Crystal	Space group	System	Method	Remark	Result
Pb4SnSSe4	R3m	(11-20) surface, 8.5 Å film	revTPSS	-	electron affinity (EA) 3.36 eV
PdTe5	P2/m	-	DFT-LDA	-	density of states N(E) averaged over approximately E_F ± 0.2 eV 0.421 states/eV per atom
Mg3La4	Cmmm	neutral La vacancy (14-fold site), 28-atom cell	r²SCAN	-	density of states N(E) averaged over approximately E_F ± 0.4 eV 1.242 states/eV per atom
Co5InRhNi	Pm	-	SOGGA	doubtful: it includes the strain energy of another functional's geometry	ΔE_f 0.13 eV/atom
MgFeCr3AlO8	R3m	F_O (next to 3 Cr and 1 Fe), 1 out of 16	r²SCAN	not the ground state	a-axis length 5.922 Å; cell parameter along the c axis 14.24 Å; average distance from the dopant site to its 4 nearest neighbors 2.101 Å; relative change in volume per atom 0.875 %
CaZrO3	Cmcm	(010) surface, 20.7 Å film	rigid-ion Morse (force field)	-	surface energy σ 1.89 J/m2
HfTi4MoN6	C2/m	-	HSE	-	computed band gap E_g 0.00 eV
MgScRhPt	F-43m	-	GGA-PBEsol	-	B_0 145 GPa